Calculated properties

- ordered Ta<sub>1.5</sub>Nb<sub>0.5</sub>O<sub>3</sub> (No. 2): DFT-r2SCAN atomic volume 13.7 Å³/atom